First-principles data

We ran binary-encounter-Bethe (BEB) theory on G0W0 levels//ωB97X-D3(BJ) on gaseous InH2F (name: fluorodihydridoindium) (remark: not checked against measurements) and found that its total electron-impact ionization cross section Q_ion(12 eV) is 0.0428 Å², its total electron-impact ionization cross section Q_ion(15 eV) is 0.570 Å², its total electron-impact ionization cross section Q_ion(20 eV) is 1.76 Å², its total electron-impact ionization cross section Q_ion(30 eV) is 3.50 Å², its total electron-impact ionization cross section Q_ion(50 eV) is 5.34 Å² and its total electron-impact ionization cross section Q_ion(70 eV) is 5.97 Å².